Computed values

Within r2SCAN+U+rVV10, W2NI8 (space group No. 2) is found to have a ħω_p of 0.92 eV, a vF,rms of 2.28 ×10⁵ m/s, a λ × ρ0 of 142 ×10⁻¹⁶ Ω m², a lowest Drude plasma frequency of 0.69 eV, a Drude plasma energy (maximum over directions) of 1.09 eV and a product of bulk resistivity and mean free path (ρ0λ) along the optimal axis of 103 ×10⁻¹⁶ Ω m². Y2GaAl2 (space group No. 12) was studied in r2SCAN, where its ħω_p equals 2.61 eV, its vF,rms equals 3.41 ×10⁵ m/s, its λ × ρ0 equals 26.7 ×10⁻¹⁶ Ω m², its lowest Drude plasma frequency equals 2.19 eV, its Drude plasma energy (maximum over directions) equals 3.14 eV and its product of bulk resistivity and mean free path (ρ0λ) along the optimal axis equals 18.7 ×10⁻¹⁶ Ω m².